4H-SiC (P6_3mc), C_i-Sc_Si, cubic-like Si lattice site (k), N↑ − N↓ = 1 at charge 0 and 0 at charge -1 (moments in μB), local-minimum but not lowest-energy structure at charge -1; HSE06; mass-weighted displacement ΔQ between the charge states (0/-1): 1.11 amu^½ Å; largest displacement of an atom between the charge states (0/-1): 0.10 Å
β-Ga2O3 (C2/m), Sb on Ga's site, on the Ga site with 6 O neighbours at a mean 2.00 Å, net spin 1 μB at charge +1 and 0 μB at charge 0; HSE06 (remark: one charge is never the lowest (negative U)); mass-weighted displacement ΔQ between the charge states (+1/0): 2.25 amu^½ Å; largest displacement of an atom between the charge states (+1/0): 0.21 Å
ordered Hf0.5Zr0.5O2 (Pc), N_O, O site, 1 Hf + 2 Zr neighbours at a mean 2.11 Å, net moment 0 μB at charge +3 and 1 μB at charge +2, metastable form at charge +2; HSE06 (remark: it has rearranged away from the named sites); mass-weighted displacement ΔQ between the charge states (+3/+2): 5.29 amu^½ Å; largest displacement of an atom between the charge states (+3/+2): 0.65 Å
α-Al2O3 (R-3c), Te on O's site, net spin 0 μB at charge +4 and 1 μB at charge +3; HISS (remark: it has rearranged away from the named sites; one charge is never the lowest (negative U); an unsure charge correction); mass-weighted displacement ΔQ between the charge states (+4/+3): 3.01 amu^½ Å; largest displacement of an atom between the charge states (+4/+3): 0.23 Å
HfO2 (Pca21), W on Hf's site, net spin 2 μB at charge 0 and 3 μB at charge -1; HISS; mass-weighted displacement ΔQ between the charge states (0/-1): 4.16 amu^½ Å; largest displacement of an atom between the charge states (0/-1): 0.29 Å
diamond cubic Si (Fd-3m), O_Si, total spin moment of 1 μB in the +1 charge state and 0 μB in the 0 charge state; r²SCAN (remark: it has rearranged away from the named sites; one charge would lose its carrier to a band); mass-weighted displacement ΔQ between the charge states (+1/0): 4.49 amu^½ Å; largest displacement of an atom between the charge states (+1/0): 0.48 Å
wurtzite GaN (P6_3mc), N_i-Fe_Ga, total spin moment of 4 μB in the +2 charge state and 3 μB in the +1 charge state; DD-r²SCAN (remark: may be a broken-symmetry spin state); mass-weighted displacement ΔQ between the charge states (+2/+1): 2.86 amu^½ Å; largest displacement of an atom between the charge states (+2/+1): 0.26 Å
monoclinic ZrO2, Ag_Zr, total spin moment of 0 μB in the -1 charge state and 1 μB in the -2 charge state; HSE06; mass-weighted displacement ΔQ between the charge states (-1/-2): 2.97 amu^½ Å; largest displacement of an atom between the charge states (-1/-2): 0.23 Å
Hf on Si's site near the interface of SiO2 on the polar faces of 4H-SiC, 2.5 Å into the amorphous SiO2 from interface 2, the C face, (000-1), of 4H-SiC against SiO2, at a site bonded to 1 C + 3 O; HSE06 (remark: one site in one model; includes a wider rearrangement of the stack; its rebonding leaves an atom further out short of a bond; this method missed its lab check; includes rebonding); mass-weighted displacement ΔQ between the charge states (+1/-1): 6.0 amu^½ Å
wurtzite AlN (P63mc), Pd on Al's site, net spin 2 μB at charge +1 and 3 μB at charge 0; r²SCAN; mass-weighted displacement ΔQ between the charge states (+1/0): 1.83 amu^½ Å; largest displacement of an atom between the charge states (+1/0): 0.21 Å
beta-Si3N4 (P6_3/m), V_N-C_N, 3-fold Si-coordinated N site (mean distance 1.73 Å) and 3-fold Si-coordinated N site (mean distance 1.74 Å), total magnetic moment 0 μB for q = 0 and 1 μB for q = -1; HISS; mass-weighted displacement ΔQ between the charge states (0/-1): 4.47 amu^½ Å; largest displacement of an atom between the charge states (0/-1): 0.65 Å
bixbyite In2O3 (Ia-3), Br on O's site, net spin 1 μB at charge +2 and 0 μB at charge +1; DD-r²SCAN; mass-weighted displacement ΔQ between the charge states (+2/+1): 4.90 amu^½ Å; largest displacement of an atom between the charge states (+2/+1): 0.29 Å
InGaZnO4 (P2/m), Sn on Ga's site next to a vacancy of Ga, with its cations ordered, net spin 1 μB at charge +1 and 2 μB at charge 0, in a metastable form at charge +1; HISS (remark: may be a broken-symmetry spin state; one charge is never the lowest (negative U); the spin is unsure); mass-weighted displacement ΔQ between the charge states (+1/0): 3.05 amu^½ Å; largest displacement of an atom between the charge states (+1/0): 0.16 Å
•O=Hf2 center near the interface of a-HfO2 with single-layer WSe2, a-HfO2 side of interface 1, d = 1.6 Å; HSE06+D3(BJ) (remark: one site in one model; one charge is only metastable; this method missed its lab check; includes rebonding); mass-weighted displacement ΔQ between the charge states (0/-1): 7.9 amu^½ Å
rutile TiO2 (P42/mnm), Hg on Ti's site, net spin 1 μB at charge +1 and 0 μB at charge 0; HISS (remark: one charge is never the lowest (negative U); depends on the cell's size); mass-weighted displacement ΔQ between the charge states (+1/0): 1.60 amu^½ Å; largest displacement of an atom between the charge states (+1/0): 0.14 Å
cubic diamond (C), Tc_C, total spin moment of 1 μB in the 0 charge state and 0 μB in the -1 charge state; HSE06; mass-weighted displacement ΔQ between the charge states (0/-1): 0.18 amu^½ Å; largest displacement of an atom between the charge states (0/-1): 0.01 Å
rock-salt MgO, Ag_Mg, total spin moment of 1 μB in the 0 charge state and 0 μB in the -1 charge state; HISS; mass-weighted displacement ΔQ between the charge states (0/-1): 1.49 amu^½ Å; largest displacement of an atom between the charge states (0/-1): 0.14 Å
wurtzite ZnO, V_Zn-F_O, total spin moment of 1 μB in the 0 charge state and 0 μB in the -1 charge state; DD-r²SCAN; mass-weighted displacement ΔQ between the charge states (0/-1): 2.65 amu^½ Å; largest displacement of an atom between the charge states (0/-1): 0.17 Å
alpha-quartz SiO2 (P3_221), H_i-C_Si, total magnetic moment 1 μB for q = 0 and 0 μB for q = -1, metastable configuration at q = -1; HSE06 (remark: it has rearranged away from the named sites; one charge is never the lowest (negative U)); mass-weighted displacement ΔQ between the charge states (0/-1): 2.71 amu^½ Å; largest displacement of an atom between the charge states (0/-1): 0.47 Å